First-principles data

formula	space group	system	theory	remark	²⁷Al principal hyperfine constant A_ii (smallest in magnitude) [MHz]	principal ²⁷Al hyperfine coupling of second-largest magnitude [MHz]	²⁷Al principal hyperfine constant A_ii (largest in magnitude) [MHz]
wurtzite aluminum nitride	-	Zn–Ca complex (Zn_Al–Ca_Al), charge 0, spin 1, about C1 symmetry, nucleus: Al with 4 N at 1.86 to 1.89 Å, 3.99 Å from the atom with the most spin	hybrid DFT (HSE06)	the isotropic part lacks core polarization	-12.9	-13.8	-14.1
alpha-Al2O3	R-3c	Si on Al's site next to Y on Al's site, charge 0, spin 1/2, about C3 symmetry, nucleus: Al with 6 O at 1.83 to 2.01 Å, 3.39 Å from the atom with the most spin, mean of 3 alike	hybrid DFT (HSE06)	this charge is never the stable one; the isotropic part lacks core polarization	5.91	6.03	7.82